Computed values

## amorphous HfO2 film on amorphous Al2O3, O atom (bonded to 3 Al at 1.80 to 1.82 Å; 2.4 Å from the defect's centre; 3.9 Å into the amorphous Al2O3 from the other interface) at an O vacancy (charge 0; 5.1 Å into the amorphous Al2O3 from the interface) in a stack
PBEsol ΔSCF on HSE06 geometries results
remark: atoms' shifts narrowly missed their lab check; one small model of the interface
O 1s core-level shift with respect to the mean binding energy in the interior of a-Al2O3 without the defect: 0.01 eV
ΔE_init(O 1s) relative to the mean binding energy inside defect-free a-Al2O3: 0.01 eV
core-hole screening part of the oxygen 1s XPS peak shift from the mean position inside the defect-free amorphous Al2O3 layer: 0.00 eV

## amorphous In-Zn oxide (In:Zn = 5:1), Zn atom (bonded to 5 O; to 4 O without the defect; 2.53 Å from the defect) at interstitial H (charge -1; as a hydroxyl; nearest metals Zn at 2.5 Å, In at 2.6 Å, In at 2.6 Å, In at 2.7 Å and In at 3.1 Å)
r²SCAN results
remark: not checked against measurements; a learned potential made the glass; it may ionize in a larger cell; metals trap two of the electrons, and in HSE06 such forms are almost never as stable as charge +1; includes a lasting rearrangement of the glass; without the cell's charged background, about 0.2 eV higher per unit of positive charge; with the core hole its sign may differ
Zn 1s BE shift (initial state only) vs. mean Zn BE of the defect-free film: -0.38 eV
Zn 1s binding energy shift in the initial-state approximation, relative to the same atom without the defect: -0.73 eV

## β-phase Si3N4(0001) at coverages of 6.0 NH2 nm⁻² and 6.0 NH nm⁻², reaction N-H* + SiH3(NsBu2) → N-SiH3* + HNsBu2 (first ligand exchange; NsBu2 = di-sec-butylamido), in-plane supercell area of 1.50 nm²
r²SCAN+rVV10 results
remark: this method missed its lab check on barriers
activation energy E_a measured from the adsorbed state: 1.41 eV
E_TS relative to the separated reactants: 0.77 eV
ΔE‡_rev (adsorbed products → TS): 1.41 eV
overall ΔE‡ including the desorption step (greatest rise from any state to any that follows it): 1.41 eV

## free sheet of graphene, one impact of a neutral 25 eV Ne atom, incident along the normal, aimed at a point 0.1 Å from the highest C atom, on a line that passes 0.10 Å from C at the top and 1.36 Å from C at the top, slab at 0 K, at the moment of the greatest force on the projectile
PBEsol on r²SCAN geometries results
remark: not checked against measurements; one trajectory, not a mean
system potential energy measured from that of the unperturbed target and the free projectile: 14.71 eV

## wurtzite Al0.67Sc0.33N(0001) capacitor with short-circuited Pt(111) electrodes, 8 cation planes thick, ordered alloy with zigzag chains of the rarer cation, fcc Pt strained to fit the film, abrupt single-domain model, polarized from bottom to top, with one added N atom in the top electrode, one per 55 Å², neutral cell, planes counted from the interface that the polarization points away from
r²SCAN+rVV10 results
remark: not checked against measurements
average cation charge from Bader analysis in cation layer 7: 2.23 e
average cation charge from Bader analysis in cation layer 8: 2.19 e

## rutile SnO2(110) hydroxylated to 4.7 terminal OH and 4.7 bridging OH per nm², C atom (in C2H6In; bonded to 3 H and In; one of 2 alike) of the adsorbed product of the step O-H* + InMe3 → O-InMe2* + CH4, coverage = 0.78/nm2
r²SCAN ΔSCF on r²SCAN+rVV10 geometries results
remark: its lab check passed, but had no case like this; the product may have lower forms
E_B(C 1s) (adsorbate-free surface E_vac = 0, calibrated to one experimental line): 288.77 eV

## single Ru adatom at a close-packed step on vicinal V(110)
PBEsol results
adatom energy at the step bottom relative to the terrace: -0.788 eV

## Sc solute at the CSL-matched Cu(111)‖Ru(0001) interface, 1 solute per 0.72 nm², 13:12 surface unit cell match, twist angle 16.1°, Ru strain -2.7% and -2.7%
RPBE results
remark: the same calculation in r2SCAN missed its lab check; an idealized interface, with no sites tried inside the Ru; the conductor would break within itself first
effect of solute on work of separation, per solute atom, Rice-Wang (positive = cohesion-enhancing, negative = embrittling), Cu-side fracture surface carrying the solute: 0.42 eV

## Zn substituting for Cu at the Σ5 (310)[001] symmetric tilt grain boundary in θ-CuAl2, one solute atom per 0.91 nm²
r²SCAN results
remark: not checked against measurements
lowest segregation energy, referenced to a substitutional site in bulk CuAl2 (negative values favour segregation): -0.02 eV

## clean Ge(100)-p(2×2) with buckled dimers, C atom (in C4H10AlO; bonded to 3 H and Al) of the adsorbed product of the step AlMe2(OiPr) → AlMe(OiPr)* + Me*, coverage = 0.78/nm2
PBEsol ΔSCF on r²SCAN+rVV10 geometries results
remark: its lab check passed, but had no case like this; the product may have lower forms
E_B(C 1s) (adsorbate-free surface E_vac = 0, calibrated to one experimental line): 288.59 eV

## splitting of surface-bound Al(CH3)2Cl into surface-bound Al(CH3)2 and Cl on the Al/Rh-terminated (110) face of RhAl already carrying 15.8 adsorbed rhodium atoms per square nanometer, in-plane cell area 1.01 nm²
harmonic transition-state theory on optB88-vdW//rev-vdW-DF2 results
remark: the same calculation in rev-vdW-DF2 missed its lab check on clean surfaces' barriers; may be too fast, as any rise to the separated fragments isn't counted
log₁₀ of the surface reaction probability per collision from the gas phase at 300 °C: 0.0

## Cl segregant at the O-terminated Cu(111)/α-Al2O3(0001) coincidence interface, area per solute 0.72 nm², supercell with 13:4 surface cells, rotation angle 13.9°, in-plane strains in Al2O3 of -4.2% and -4.2%
RPBE results
remark: not checked against measurements; an idealized interface, with no sites tried inside the Al2O3; the host has moments that may be an artifact
segregation energy at the most stable site, relative to a substitutional site in bulk Cu (negative = favorable segregation): -0.65 eV

## a-WO3, reaction W-O + HF → W-F + H-O of one molecule with one W-O bond, at one 1.71 Å bond picked for a low transition state, with the attacked W bonded to 5 O, and the leaving O to 1 W
PBE0-D3(BJ) on r²SCAN+rVV10 geometries results
remark: a learned potential made the glass; its cells are open ones, with large voids
theoretical band gap at Γ of the host cell before the molecule is added: 4.34 eV
theoretical E_g(Γ) of the cell in the reactant complex: 4.32 eV

## amorphous In-Ga-Zn oxide (In:Ga:Zn = 1:4:1), O atom (bonded to 3 Ga and 1 Zn; 3.49 Å from the defect) at an O vacancy holding two H (charge 0; as two H on metals; the missing O was bonded to 1 In, 1 Ga and 2 Zn; nearest metals Zn at 1.9 Å, Zn at 2.0 Å, In at 2.2 Å, Ga at 2.3 Å and Ga at 3.6 Å)
r²SCAN results
remark: not checked against measurements; a learned potential made the glass; includes a lasting rearrangement of the glass; with the core hole its sign may differ
O 1s BE shift (initial state only) vs. mean O BE of the defect-free film: 0.55 eV
O 1s binding energy shift in the initial-state approximation, relative to the same atom without the defect: 0.22 eV

## vacancy-compensated Tb-doped Hf0.5Zr0.5O2 (monoclinic, P21/c) with 6.25% Tb on cation sites and 1.56% vacancies on O sites, unstressed, disorder represented by a single Hf15Zr15Tb2O63 quasirandom cell
PBEsol results
remark: not checked against measurements
⟨ε_∞⟩: 5.04

## gas-phase protolysis Mo(CH2CHCH2)Cp(CO)2 + (CH3)3CNH2 → Mo((CH3)3CNH)Cp(CO)2 + CH3CHCH2
ωB97X-D3(BJ) results
activation entropy ΔS‡ at 298 K and 1 bar for the singlet pathway from isolated reactants: -183.5 J/(mol K)
ZPE contribution to ΔH‡ relative to the separated reactants on the singlet surface: -9.5 kJ mol⁻¹

## amorphous phase of In-Ga-Zn-O with 2:1:1 cation stoichiometry, O atom (neighbours Ga at 1.94 Å (which has 5 O), Zn at 2.04 Å (4 O), Zn at 2.13 Å (4 O), In at 2.16 Å (4 O); 2.65 Å from the defect) at an O vacancy (charge 0; the missing O was bonded to 3 In and 1 Zn; nearest metals In at 1.8 Å, In at 2.0 Å, Zn at 2.1 Å, In at 2.6 Å and Ga at 3.3 Å), smeared by 1 eV, energy axis anchored to the peak position measured for ZnO
r²SCAN with a full core hole results
remark: such values missed their lab check; a learned potential made the glass
O K-edge absorption threshold (taken at a cross-section of 0.25 Mb): 531.53 eV
O K-edge XAS centroid (528–548 eV): 538.68 eV
energy of the 1st of 4 peaks in the oxygen K-edge X-ray absorption spectrum: 534.4 eV
O K-edge absorption peak energy (2nd of 4 peaks): 537.4 eV
hν at O K-edge XAS peak 3 of 4: 541.9 eV
O K-edge XAS peak position (4th of 4 peaks): 544.7 eV

## baddeleyite (zirconium oxide), Zr-site Ni, charge -2, spin 1, about C1 symmetry, nucleus: O with 3 Zr at 2.11 to 2.22 Å and 1 Ni at 2.31 Å, 2.31 Å from the atom with the most spin
HSE06 results
isotropic ¹⁷O HFCC: -10.7 MHz
¹⁷O anisotropic hfi parameter (A∥ − a)/2: -2.40 MHz
oxygen-17 quadrupole coupling constant (QCC): -0.77 MHz
EFG asymmetry (V_xx − V_yy)/V_zz: 0.45
atomic spin population (Voronoi partitioning): 0.021 electrons
PAW-sphere s spin population of the atom: 0.002 electrons

## hydroxylated (0001) surface of α-Al2O3 with a bridging OH density of 15.3 nm⁻², reaction O-H* + V(NMe2)4 → O-V(NMe2)3* + HNMe2 (first ligand exchange), A = 1.37 nm² per surface cell
rev-vdW-DF2//r²SCAN+rVV10 results
remark: not checked against measurements
E_ads before reaction (negative = bound): -0.66 eV
reaction energy from separated reactants to separated products: -0.67 eV
reaction energy ΔE, separated reactants → separated products, at the most favorable site found: -0.76 eV
product-complex energy relative to the separated reactants (products adsorbed, not yet desorbed): -1.18 eV
desorption energy of the gaseous product: 0.51 eV

## aqueous [Y(C3H3O4)(H2O)7]²⁺, square antiprismatic, singlet, ligand bound by 1 carboxyl O, protonated at carboxyl O; ligand, in any protonation state: malonate
ωB97M-V/SMD//B3LYP-D4 with no outer waters results
intrinsic atomic orbital (IAO) charge of the Y atom: 1.47 e
net IAO partial charge on the bound malonate: -0.56 e
mean q_IAO per H₂O ligand: 0.16 e
charge of the most positive hydrogen atom in the intrinsic atomic orbital basis: 0.435 e

## bare α-quartz SiO2(0001), closed by siloxane bridges, surface Si atom (bonded to 3 O, and to Cl of the adsorbate; 0.6 Å below the adsorbate-free surface's top heavy atom) beside the adsorbed product of the step HfCl4 → HfCl3* + Cl*, coverage 0.70 per nm²
PBEsol ΔSCF on r²SCAN+rVV10 geometries results
remark: its lab check passed, but had no case like this; the product may have lower forms
E_B(Si 2p3/2) (adsorbate-free surface E_vac = 0, calibrated to one experimental line): 108.74 eV
Si 2p3/2 BE shift from the substrate signal: 0.01 eV

## Si(100)-2×1 fully covered by Cl-Si-Si-Cl dimers, recoil ejection of Si from the surface, outward normal recoil of Si (4 Si-Si surface bonds, depth 3.15 Å below the top atom), cell area 1.18 nm², 0 K
r²SCAN+rVV10 on r²SCAN geometries results
remark: the same calculation in r2SCAN missed its lab check on differences between elements' cohesive energies
vertical dissociation energy for removing a neutral silicon atom at fixed geometry: 9.06 eV

## Co(0001) clean surface, reaction BCl3 → BCl2* + Cl* (dissociative adsorption), A = 0.84 nm² per surface cell
RPBE//r²SCAN+rVV10 results
remark: r2SCAN+rVV10 missed its lab check on barriers
E_a from the adsorbed state: 0.07 eV
transition state energy with respect to the isolated reactants: 0.14 eV
E_a,rev: 0.54 eV
energetic span δE, max(E_j − E_i) with state j after state i: 0.14 eV

## a single Ti adatom at a B step (with a triangular microfacet) of Ru(0001)
PBEsol results
distance to the closest Ru atom at the foot of the step: 2.39 angstrom
atoms-in-molecules (Bader) charge at the step foot: 1.10 e
Hirshfeld spin moment, absolute value, at the step's foot: 0.00 Bohr magnetons

## amorphous InGaZnO4, O atom (bonded to 2 In and 2 Zn; 3.50 Å from the defect) at an O vacancy (charge +2; the missing O was bonded to 1 In, 1 Ga and 2 Zn; nearest metals Zn at 1.9 Å, Ga at 2.0 Å, Zn at 2.4 Å, In at 2.5 Å and Ga at 3.2 Å)
r²SCAN results
remark: such values missed their lab check; a learned potential made the glass
electric quadrupole coupling constant C_Q of the O-17 nucleus: 4.02 MHz
electric-field-gradient (EFG) asymmetry η: 0.09

## isolated Co adatom on Al(111) whose top layer contains Ti at a fraction of 1/4
r²SCAN+rVV10 results
remark: functionals disagree on its spin; the added element's arrangement is assumed
nearest-neighbor Al distance at the saddle point of the minimum-barrier hop: 2.33 angstrom
h_TS of the easiest hop (zero at the clean surface's outermost atom): 1.57 angstrom
absolute value of the Hirshfeld-projected spin moment on the adatom, easiest-hop TS: 1.87 Bohr magnetons

## gas-phase reaction Sc(CH(CH3)2)Cl2 → ScCl2 + CH(CH3)2
PBE0-D3(BJ)//ωB97X-D3(BJ) results
remark: not checked against measurements
energy required to break the bond at T = 0 K: 2.70 eV

## a-InGaO (In:Ga = 1:5), O atom (neighbours Ga at 1.83 Å (which has 4 O), Ga at 1.88 Å (4 O), Ga at 1.92 Å (4 O); 2.42 Å from the defect) at an O vacancy (charge +2; the missing O was bonded to 3 Ga; nearest metals Ga at 2.2 Å, Ga at 2.6 Å, Ga at 2.9 Å, Ga at 3.1 Å and Ga at 3.1 Å)
HSE06 on r²SCAN geometries results
remark: such values missed their lab check; a learned potential made the glass
electric quadrupole coupling constant C_Q of the O-17 nucleus: 6.53 MHz
electric-field-gradient (EFG) asymmetry η: 0.43

## ZrO2 (polar orthorhombic Pca2₁) doped with Lu on 6.25% of the cation sublattice and charge-balanced by vacancies on 1.56% of O sites, ε = 0% (biaxial), (111) film, Zr30Lu2O63 SQS supercell, uniform P reversal, oxygen moving across the cation planes via a Pbcm structure
r²SCAN+rVV10 results
transition-state cell volume normalized per cation site: 33.56 Å³
theoretical electronic band gap (at the transition state): 3.60 eV

## zinc-blende InP (space group F-43m), Sn on In's site next to a vacancy of P, in its lowest form at each charge
HSE06 results
(+2/0) charge transition level above the VBM at -1.5% hydrostatic volume change: 0.718 eV
(+2/0) charge transition level above the VBM at +1.5% hydrostatic volume change: 0.853 eV
(+2/0) transition level above the valence band maximum under +2% biaxial (001) in-plane strain, for the lowest-energy orientation: 0.705 eV
ε(+2/0) − E_VBM for the lowest-energy orientation under [110] uniaxial stress at -1% strain: 0.668 eV
ε(+2/0) − E_VBM for the lowest-energy orientation under [110] uniaxial stress at +1% strain: 0.752 eV

## polar orthorhombic (Pca21) Hf0.5Zr0.5O2 with Y on 6.25% of the cation sites and Ta on 6.25% of the cation sites, clamped to the polar phase's (001) plane at 0% biaxial strain, in its own lowest orientation, one quasi-random Hf14Zr14Y2Ta2O64 cell
LDA results
remark: not checked against measurements
shortest cell edge in the pseudocubic setting: 5.007 angstrom
intermediate pseudo-cubic cell parameter: 5.024 angstrom
longest pseudocubic lattice parameter: 5.202 angstrom

## CH3CH2I(a) → CH3CHI(a) + H(a) on the Pt(111) facet
rev-vdW-DF2 results
remark: not checked against measurements
reaction energy E_rxn, non-interacting separate adsorbates: -0.26 eV